Crystal & Symmetry & System & Method & Remark & Formation enthalpy [eV] \\
\hline
Y$_2$PtCu$_4$Ga$_3$ & P$\bar{4}$m2, no. 115 & neutral gallium on the yttrium site, 30-atom cell, from the pure elements & r²SCAN & - & 3.10 \\
YSc$_3$Al$_2$N$_6$ & C2/m, no. 12 & neutral nitrogen vacancy (next to 1 Al, 3 Sc and 2 Y), 36-atom cell, from the pure elements & rev-vdW-DF2 & doubtful: it includes the strain energy of another functional's geometry & 3.81 \\
RaMnN₃ & Cmcm & neutral manganese self-interstitial, 30-atom supercell, referenced to the pure elements & GGA-PBEsol & - & 2.61 \\
In2Au4SbBi & I4/mmm & neutral In vacancy, 32-atom cell, from the pure elements & GGA-PBEsol & doubtful: it relaxed to a cell whose proportions differ from the given one's by over 8% & 1.01 \\
PdAu$_6$Sn & P$\bar{6}$m2, no. 187 & neutral gold vacancy (site 2 of 2), 24-atom cell, from the pure elements & MACE-MPA-0 (machine-learned potential) & - & 0.34 \\
PtSeTe & P$\bar{3}$m1, no. 164 & neutral tellurium on the platinum site (next to 3 Se and 3 Te), 36-atom cell, from the pure elements & PET-OMat-S (machine-learned potential) & doubtful: it includes the strain energy of another functional's geometry & 2.06 \\
In$_2$Al$_3$BAs$_6$ & Cm, no. 8 & neutral indium vacancy (site 2 of 2), 36-atom cell, from the pure elements & DFT-LDA & - & 2.57 \\
Mg4CdTe5 & Cm & neutral Mg vacancy (site 4 of 4), 30-atom cell, from the pure elements & MACE-MPA-0+D3(BJ) (machine-learned potential) & - & 2.90 \\
Ga$_2$NAs & Pmc2$_1$, no. 26 & neutral arsenic on the gallium site (site 2 of 2), 32-atom cell, from the pure elements & OFR2 & doubtful: it includes the strain energy of another functional's geometry & 1.72 \\
MgZn$_5$S$_2$Se$_4$ & Cm, no. 8 & neutral zinc vacancy (site 3 of 5), 24-atom cell, from the pure elements & GGA-PBEsol & doubtful & 3.84 \\
Zr$_2$TiGe$_2$ & P4/mbm, no. 127 & neutral titanium vacancy, 30-atom cell, from the pure elements & HSE & doubtful: it includes the strain energy of another functional's geometry & 2.64 \\
CoNi$_7$ & P$\bar{6}$m2, no. 187 & neutral carbon interstitial defect, 24-atom cell, Ni-rich & r²SCAN & - & 1.00 \\
ordered Hf$_{0.75}$Ti$_{0.25}$Bi & Pmmn, no. 59 & neutral bismuth on the titanium site, 32-atom cell, from the pure elements & HSE06+D3(BJ) & doubtful: it includes the strain energy of another functional's geometry & 1.06 \\
TiMoSeTe$_3$ & P$\bar{1}$, no. 2 & neutral copper interstitial defect, 24-atom cell, from the pure elements & BEEF-vdW & doubtful: it includes the strain energy of another functional's geometry & 0.35 \\
ordered WS$_{0.25}$Te$_{1.75}$ & Pm, no. 6 & neutral sulfur on the tellurium site (site 5 of 7), 24-atom cell, from the pure elements & r2SCAN+rVV10+SOC & doubtful: it includes the strain energy of another functional's geometry & -1.24 \\
IrPt$_3$Ge$_4$ & Pm, no. 6 & neutral germanium vacancy (next to 2 Ge, 1 Ir and 5 Pt), 32-atom cell, from the pure elements & PET-OMAD-S (machine-learned potential) & - & 1.96 \\
potassium hexachloroniobate(IV) (K$_2$NbCl$_6$) & P$\bar{3}$m1, no. 164 & neutral niobium self-interstitial, 27-atom cell, from the pure elements & r2SCAN+D3(BJ) & - & 0.30 \\
Ga2AlAs2Sb & Pm & neutral Ga vacancy (site 4 of 4), 24-atom cell, from the pure elements & r²SCAN & doubtful & 2.56 \\
CdIn$_2$GeN$_4$ & I$\bar{4}$2m, no. 121 & neutral cadmium vacancy, 32-atom cell, from the pure elements & r²SCAN & - & 3.53 \\
VTa$_2$NbC$_4$ & I$\bar{4}$m2, no. 119 & neutral vanadium on the tantalum site (site 1 of 2), 32-atom cell, from the pure elements & r²SCAN & - & 0.44 \\
InAl$_6$P$_4$As$_3$ & R3m, no. 160 & neutral hydrogen interstitial defect, 42-atom cell, from the pure elements & DFT-LDA & doubtful: it includes the strain energy of another functional's geometry & 1.47 \\
MgPdGa & P$\bar{6}$m2, no. 187 & neutral magnesium on the gallium site, 36-atom cell, from the pure elements & r2SCAN+SOC & - & 0.32 \\
In$_3$Al$_3$As$_4$Sb$_2$ & Cm, no. 8 & neutral arsenic vacancy (site 2 of 4), 36-atom cell, from the pure elements & GGA-PBEsol & doubtful & 2.46 \\
SrCaMgPSb & Cmc2$_1$, no. 36 & neutral strontium vacancy, 30-atom cell, from the pure elements & optB88-vdW & doubtful: it includes the strain energy of another functional's geometry & 4.62 \\